DFT results

Task: estimate the transition-state theory on r2SCAN+rVV10 result for H2O adsorbed on a full inhibitor layer of aniline (bound by aniline + OH* → C6H6N* + H2O; 2.3 per nm²) on hydroxylated m-ZrO2(-111) with 4.5 bridging OH/nm² (1.33 nm² cell) (remark: this method missed its lab check on layers' densities and losses).
Answer: Arrhenius Ea for molecular desorption at 250 °C 0.88 eV, log10 of the desorption prefactor of the molecularly adsorbed species in s⁻¹ at 250 °C 16.2, log10[k_des,mol (s⁻¹)] at 150 °C 5.8, log10[k_des,mol (s⁻¹)] at 250 °C 7.8, log10[k_des,mol (s⁻¹)] at 350 °C 9.1 and log10[k_des,mol (s⁻¹)] at 450 °C 10.1

Task: estimate the transition-state theory on ωB97M-V//r2SCAN+rVV10 result for HfCl4 adsorbed on a full inhibitor layer of trimethoxy(phenyl)silane (bound by SiPh(OMe)3 + H* → SiC8H11O2* + CH4O; 2.1 per nm²) on amorphous SiO2 with 4.1 OH per nm² (1.45 nm² cell) (remark: not checked against measurements; one patch of a glass that a learned potential made; the slab has a lower form; with estimated vibrations).
Answer: Arrhenius Ea for molecular desorption at 250 °C 1.65 eV, log10[k_des,mol (s⁻¹)] at 150 °C -0.9, log10[k_des,mol (s⁻¹)] at 250 °C 2.9 and log10[k_des,mol (s⁻¹)] at 350 °C 5.4

Task: estimate the transition-state theory on r2SCAN+rVV10 result for MoCl5 adsorbed on a full inhibitor layer of ethanol (bound by EtOH → C2H5O* + ½ H2; 5.7 per nm²) on clean Ru(0001) (1.57 nm² cell) (remark: not checked against measurements; it binds more strongly between the inhibitors; the adsorbed precursor is ionized, so this holds only at about one per cell; with estimated vibrations).
Answer: Arrhenius Ea for molecular desorption at 400 °C 1.61 eV, log10 of the desorption prefactor of the molecularly adsorbed species in s⁻¹ at 400 °C 16.8, log10[k_des,mol (s⁻¹)] at 250 °C 1.3, log10[k_des,mol (s⁻¹)] at 400 °C 4.8 and log10[k_des,mol (s⁻¹)] at 550 °C 7.0

Q: What does transition-state theory on rev-vdW-DF2//r2SCAN+rVV10 give for butyltrihydroxysilane adsorbed on clean Cu(111) (0.88 nm² cell) (remark: this method missed its lab check on desorption; crowded by its periodic images)?
A: The Arrhenius Ea for molecular desorption at 250 °C is 0.77 eV, the log10[k_des,mol (s⁻¹)] at 150 °C is 9.0, the log10[k_des,mol (s⁻¹)] at 250 °C is 10.7, the log10[k_des,mol (s⁻¹)] at 350 °C is 11.9 and the log10[k_des,mol (s⁻¹)] at 450 °C is 12.7.

Q: What does transition-state theory on HSE06-D3(BJ)//r2SCAN+rVV10 give for MoCl5 adsorbed on a full inhibitor layer of acetic acid (bound by AcOH + OH* → C2H3O2* + H2O; 4.1 per nm²), less one molecule per cell, on amorphous TiO2 with 4.1×10¹⁴ OH/cm² (1.46 nm² cell) (remark: not checked against measurements; one patch of a glass that a learned potential made; with estimated vibrations)?
A: The Arrhenius Ea for molecular desorption at 400 °C is 1.29 eV, the log10[k_des,mol (s⁻¹)] at 250 °C is 6.1, the log10[k_des,mol (s⁻¹)] at 400 °C is 8.9 and the log10[k_des,mol (s⁻¹)] at 550 °C is 10.7.

Task: estimate the transition-state theory on r2SCAN+rVV10 result for MoO2Cl2 adsorbed on a full inhibitor layer of 1-hexyne (bound by BuCCH → C6H9* + ½ H2; 5.6 per nm²), less one molecule per cell, on clean (100)-oriented TiN surface (1.78 nm² cell) (remark: not checked against measurements; it binds more strongly between the inhibitors; with estimated vibrations).
Answer: Arrhenius Ea for molecular desorption at 400 °C 0.54 eV, log10 of the desorption prefactor of the molecularly adsorbed species in s⁻¹ at 400 °C 16.4, log10[k_des,mol (s⁻¹)] at 250 °C 11.2, log10[k_des,mol (s⁻¹)] at 400 °C 12.4 and log10[k_des,mol (s⁻¹)] at 550 °C 13.1

Task: estimate the transition-state theory on r2SCAN+rVV10 result for dicarbonyl(methylcyclopentadienyl)(nitrosyl)molybdenum adsorbed on a full inhibitor layer of (dimethylamino)trimethylsilane (bound by SiMe3(NMe2) → SiC5H14N* + ½ H2; 2.0 per nm²), less one molecule per cell, on clean Mo(110) (1.54 nm² cell) (remark: not checked against measurements; the adsorbed molecule has taken so much charge that it has all but reacted; with estimated vibrations).
Answer: Arrhenius Ea for molecular desorption at 250 °C 6.95 eV, log10 of the desorption prefactor of the molecularly adsorbed species in s⁻¹ at 250 °C 21.4, log10[k_des,mol (s⁻¹)] at 150 °C -61.5, log10[k_des,mol (s⁻¹)] at 250 °C -45.6 and log10[k_des,mol (s⁻¹)] at 350 °C -34.9

Task: estimate the transition-state theory on optB88-vdW//r2SCAN+rVV10 result for MoOCl4 adsorbed on a full inhibitor layer of acetic acid (bound by AcOH + OH* → C2H3O2* + H2O; 5.4 per nm²) on amorphous Al2O3 with 7.2 OH per nm² (1.11 nm² cell) (remark: not checked against measurements; one patch of a glass that a learned potential made; the reference layer relaxed to a lower form; the slab has a lower form; with estimated vibrations).
Answer: Arrhenius Ea for molecular desorption at 400 °C 0.94 eV, log10[k_des,mol (s⁻¹)] at 250 °C 8.4, log10[k_des,mol (s⁻¹)] at 400 °C 10.4 and log10[k_des,mol (s⁻¹)] at 550 °C 11.7

Q: What does transition-state theory on optB88-vdW//r2SCAN+rVV10 give for (diethylamino)trimethylsilane adsorbed on amorphous HfO2 with 6.7×10¹⁴ OH/cm² (1.19 nm² cell) (remark: not checked against measurements; one patch of a glass that a learned potential made)?
A: The Arrhenius Ea for molecular desorption at 250 °C is 1.08 eV, the log10[k_des,mol (s⁻¹)] at 150 °C is 6.2, the log10[k_des,mol (s⁻¹)] at 250 °C is 8.7, the log10[k_des,mol (s⁻¹)] at 350 °C is 10.3 and the log10[k_des,mol (s⁻¹)] at 450 °C is 11.5.

Q: What does transition-state theory on optB88-vdW//r2SCAN+rVV10 give for AlCl3 adsorbed on clean W(110) (1.13 nm² cell) (remark: not checked against measurements)?
A: The Arrhenius Ea for molecular desorption at 250 °C is 2.29 eV, the log10[k_des,mol (s⁻¹)] at 150 °C is -10.8, the log10[k_des,mol (s⁻¹)] at 250 °C is -5.6, the log10[k_des,mol (s⁻¹)] at 350 °C is -2.1 and the log10[k_des,mol (s⁻¹)] at 450 °C is 0.5.

Task: estimate the transition-state theory on r2SCAN+rVV10 result for MoO2Br2 adsorbed on β-Si3N4(0001) slab carrying 6.0 OH and 6.0 NH surface groups per nm² (1.50 nm² cell) (remark: not checked against measurements; the slab has a lower form).
Answer: Arrhenius Ea for molecular desorption at 250 °C 0.75 eV, log10 of the desorption prefactor of the molecularly adsorbed species in s⁻¹ at 250 °C 18.0, log10[k_des,mol (s⁻¹)] at 150 °C 9.1, log10[k_des,mol (s⁻¹)] at 250 °C 10.8, log10[k_des,mol (s⁻¹)] at 350 °C 11.9 and log10[k_des,mol (s⁻¹)] at 450 °C 12.8

Task: estimate the transition-state theory on HSE06-D3(BJ)//r2SCAN+rVV10 result for dimethylbis(methylcyclopentadienyl)hafnium adsorbed on amorphous WO3 with 4.1 OH/nm² (model of the native oxide on W) (1.46 nm² cell) (remark: not checked against measurements; one patch of a glass that a learned potential made).
Answer: Arrhenius Ea for molecular desorption at 250 °C 0.83 eV, log10[k_des,mol (s⁻¹)] at 150 °C 7.8, log10[k_des,mol (s⁻¹)] at 250 °C 9.7, log10[k_des,mol (s⁻¹)] at 350 °C 11.0 and log10[k_des,mol (s⁻¹)] at 450 °C 11.9

Task: estimate the transition-state theory on r2SCAN+rVV10 result for tetraisopropoxohafnium adsorbed on clean C54-TiSi2(001) (1.57 nm² cell) (remark: not checked against measurements; includes a rearrangement of the surface; the slab has a lower form).
Answer: Arrhenius Ea for molecular desorption at 250 °C 4.12 eV, log10 of the desorption prefactor of the molecularly adsorbed species in s⁻¹ at 250 °C 23.2, log10[k_des,mol (s⁻¹)] at 150 °C -25.9, log10[k_des,mol (s⁻¹)] at 250 °C -16.5, log10[k_des,mol (s⁻¹)] at 350 °C -10.1 and log10[k_des,mol (s⁻¹)] at 450 °C -5.5

Task: estimate the transition-state theory on r2SCAN+rVV10 result for H2O adsorbed on a full inhibitor layer of aniline (bound by aniline + OH* → C6H6N* + H2O; 2.7 per nm²) on Mo native oxide, modeled as a-MoO3 with 4.1 OH/nm² (1.46 nm² cell) (remark: this method missed its lab check on layers' densities and losses; one patch of a glass that a learned potential made).
Answer: Arrhenius Ea for molecular desorption at 250 °C 0.52 eV, log10 of the desorption prefactor of the molecularly adsorbed species in s⁻¹ at 250 °C 16.4, log10[k_des,mol (s⁻¹)] at 150 °C 10.2, log10[k_des,mol (s⁻¹)] at 250 °C 11.4, log10[k_des,mol (s⁻¹)] at 350 °C 12.2 and log10[k_des,mol (s⁻¹)] at 450 °C 12.7